First-principles data

- PbBe3TeSSe2 (Cm): r²SCAN (remark: doubtful) harmonic mean of the directional hole effective masses 0.614 mₑ